Pb3Sn2Se2Te3 (space group C2/m), (100) surface, 12.7 Å film by LDA (remark: doubtful: it includes the strain energy of another functional's geometry) => γ_surf 0.52 J/m²
Fe3B4 (space group Immm), (010) surface, 5.9 Å film by PET-OMat-S (machine-learned potential) => γ_surf 2.68 J/m²
LuNiAl2 intermetallic (space group Cmcm, no. 63), (001) slab, 16.9 Å film by PBEsol => γ_surf 2.02 J/m²
La3Rh2In3 intermetallic (space group C2/m, no. 12), (010) slab, 9.6 Å film by PBEsol => γ_surf 1.20 J/m²
indium gallium phosphide In5GaP6 (space group C2, no. 5), (100) slab, 6.2 Å film by HSE06 => γ_surf 0.75 J/m²
La3Pd (space group Cmcm), (110) surface, 3.7 Å film by HSE12 (remark: doubtful: it includes the strain energy of another functional's geometry) => γ_surf 0.85 J/m²
NbTlOF4(100) surface (space group C2, no. 5), 9.3 Å film by SevenNet-0 (machine-learned potential) => γ_surf 0.12 J/m²
Ag2AuIn intermetallic (space group P3m1, no. 156), (11-20) slab, 9.0 Å film by PET-OMAD-S (machine-learned potential) => γ_surf 0.73 J/m²
titanium silicide TiSi (space group Cmmm, no. 65), (010) slab, 6.2 Å film by r²SCAN+rVV10 (remark: doubtful: it includes the strain energy of another functional's geometry) => γ_surf 1.37 J/m²
CaAu3Zn3 intermetallic (space group P6_3/m, no. 176), (0001) slab, 8.4 Å film by HSE12 (remark: doubtful: it includes the strain energy of another functional's geometry) => γ_surf 0.87 J/m²
TaPt2 intermetallic (space group Immm, no. 71), (001) slab, 12.7 Å film by r²SCAN => γ_surf 2.45 J/m²
Ca6IrAg5 (space group Cmmm), (010) surface, 7.6 Å film by r²SCAN+D3(BJ)-ATM => γ_surf 0.77 J/m²
rubidium sodium selenide RbNaSe (space group P4/nmm, no. 129), (100) slab, 12.0 Å film by PET-OMAD-S (machine-learned potential) => γ_surf 0.36 J/m²
ruthenium chromium oxide RuCrO4 (space group Cmmm, no. 65), (100) slab, 12.6 Å film by MACE-MPA-0 (machine-learned potential) => γ_surf 1.48 J/m²
TaPt8 intermetallic (space group I4/mmm, no. 139), (110) slab, 5.9 Å film by r²SCAN => γ_surf 1.85 J/m²
AlBN2(100) surface (space group P-4m2, no. 115), 9.8 Å film by LDA (remark: doubtful: it includes the strain energy of another functional's geometry) => γ_surf 2.49 J/m²
Pt2AuAg3 (space group P-3m1), (0001) surface, 7.1 Å film by r²SCAN+D3(BJ) => γ_surf 1.47 J/m²
ZrTiCu (space group P4/nmm), (100) surface, 7.6 Å film by HISS (remark: doubtful: it includes the strain energy of another functional's geometry) => γ_surf 2.16 J/m²
Ti2NbRu3 (space group P4/mmm), (110) surface, 8.7 Å film by r²SCAN => γ_surf 2.51 J/m²
calcium rhodium nitride CaRhN (space group P4/mmm, no. 123), (110) slab, 10.1 Å film by HSE06 (remark: doubtful: it includes the strain energy of another functional's geometry) => γ_surf 0.76 J/m²
barium nickel fluoride BaNiF6 (space group R-3m, no. 166), (11-20) slab, 7.3 Å film by SG4 (remark: doubtful: it includes the strain energy of another functional's geometry) => γ_surf 0.16 J/m²
aluminum manganese tungsten oxide Al2MnWO8 (space group Cmmm, no. 65), (100) slab, 9.3 Å film by PET-OMat-S (machine-learned potential) => γ_surf 1.66 J/m²
Fe2AgAl3 intermetallic (space group P4/mmm, no. 123), (110) slab, 8.1 Å film by PBEsol => γ_surf 1.98 J/m²
Sc4RuCu2Ga intermetallic (space group R-3m, no. 166), (10-10) slab, 6.6 Å film by BEEF-vdW (remark: doubtful: it includes the strain energy of another functional's geometry) => γ_surf 1.58 J/m²